H₂* on dmpd-precovered Ru(101̄5) (1.8 dmpd/nm²), 1.69 nm² cell, dmpd: 2,4-dimethylpentadienyl by rev-vdW-DF2 (remark: an adsorbed state may be short-lived; it may split as it lands) => shortest H-Ru distance (adsorbate H, surface Ru) 1.73 Å, intra-adsorbate H–H bond length 0.96 Å
(101) surface of α-cristobalite SiO₂ with 4.9 Q³ silanols per nm², reaction O-SiMe2(OMe)* + H2O → O-SiMe2(OH)* + MeOH (co-reactant's ligand exchange; following O-H* + SiMe2(OMe)2 → O-SiMe2(OMe)* + MeOH; the grafted Si is bonded to one O of the surface), 1.63 nm² cell by transition-state theory on RPBE//r2SCAN+rVV10 (remark: r2SCAN+rVV10 missed its lab check on barriers; a higher saddle may lie on the way) => log10 k for the surface reaction of the adsorbed reactant (k in s⁻¹, 300 °C) -1.7, log10 k for the surface reaction of the adsorbed reactant (k in s⁻¹, 400 °C) 0.2